gaseous WO2(OH)2, name: dihydroxodioxotungsten; ωB97X-D3(BJ); minimum center–ligand bond length r(W–O): 1.701 Å; longest centre–ligand distance r$_{max}$(W–O): 1.884 Å; minimum bond angle θ(O–W–O): 109 deg; widest O–W–O angle: 110 deg
gaseous W(OMe)4, name: tetramethoxotungsten; ωB97X-D3(BJ); minimum center–ligand bond length r(W–O): 1.853 Å; longest centre–ligand distance r$_{max}$(W–O): 1.877 Å; minimum bond angle θ(O–W–O): 88 deg; widest O–W–O angle: 164 deg
gaseous WO2(OMe)2⁻, doublet, anion of: dimethoxodioxotungsten; ωB97X-D3(BJ); minimum center–ligand bond length r(W–O): 1.744 Å; longest centre–ligand distance r$_{max}$(W–O): 1.981 Å; minimum bond angle θ(O–W–O): 85 deg; widest O–W–O angle: 115 deg
gaseous WO2Et2⁺, doublet, rearranged, cation of: diethyldioxotungsten; ωB97X-D3(BJ); shortest W–O distance: 1.685 Å; shortest W–C distance: 2.078 Å
gaseous W(OEt)5; PBE0-D3(BJ); r$_{min}$(W–O), centre to ligand: 1.855 Å; maximum centre–ligand W–O bond distance: 1.938 Å; intrinsic atomic orbital charge on the central W: 1.81 e; QTAIM atomic charge q(W) at the central atom: 2.80 e
gaseous WOF4(OMe2)⁻, doublet, anion of: (dimethyl ether)tetrafluorooxotungsten; ωB97X-D3(BJ); minimum center–ligand bond length r(W–O): 1.692 Å; longest centre–ligand distance r$_{max}$(W–O): 2.500 Å; center-to-ligand W-F separation: 1.952 Å; minimum bond angle θ(F–W–F): 86 deg; widest F–W–F angle: 152 deg; narrowest F–W–O angle: 75 deg
gaseous WO(OMe)2, name: dimethoxooxotungsten; ωB97X-D3(BJ); minimum center–ligand bond length r(W–O): 1.688 Å; longest centre–ligand distance r$_{max}$(W–O): 1.841 Å; minimum bond angle θ(O–W–O): 117 deg; widest O–W–O angle: 126 deg